{"compound": "Ba2CaTeO6", "space_group": "Fm-3m", "system": "Te vacancy", "method": "DD-RSH-CAM", "transition level above valence band (+4/+3) [eV]": 1.40, "transition level below conduction band (+4/+3) [eV]": 5.49}
{"compound": "amorphous LaAlO3", "system": "Se on Al's site, mean over sites", "method": "r²SCAN", "remark": "the same calculation in HSE06 failed its lab check; a learned potential made the glass", "transition level above valence band (+3/+2) [eV]": 0.57, "transition level above valence band (+2/+1) [eV]": 0.03, "transition level above valence band (+1/0) [eV]": 2.41, "transition level above valence band (+3/+1) [eV]": 0.30}